DFT results

formula; space group; system; observed; functional; computed band gap [eV]
C5H3ClN2O2; P1; at 4 GPa; -; CAM-B3LYP; 6.29
rhombohedral KBi2NbO6; R3, #146; -; -; HSE06; 4.17
monoclinic ordered GeSe0.25Te0.75; Pm, #6; -1.6% uniaxial strain along [100]; -; HSE12s; 0.50
trigonal Zr2Ni12Si7; P-3, #147; -1.2% biaxial strain in the (11-20) plane; -; HSEsol; 0.00
rhombohedral BaTl2Se2O8; R-3m, #166; -; -; HSE06; 5.48
tetragonal MnAu9Cu2; P4/mmm, #123; -; -; PBEsol; 0.00
orthorhombic Au3Cu; Pmmn, #59; -; Au3Cu (ordered L1_2, Pm-3m): band gap 0 eV (metallic, no gap); optPBE-vdW; 0.00
Sr4P2ClI; R-3m; on the lattice of Ca4P2ClI; -; HSE06; 1.73
orthorhombic ordered BaRu2As1.5P0.5; Amm2, #38; -; -; HSE06; 0.00
trigonal TaPtS3Se; P3m1, #156; -; -; r2SCAN+rVV10+SOC; 0.00
tetragonal K3Na2AuO2Te; P-4m2, #115; -2% biaxial strain in the (001) plane; -; RS-DDH+SOC; 3.43
triclinic Y3LuS4Te2; P-1, #2; P-1 order with 43% unlike pairs; -; r2SCANh; 2.69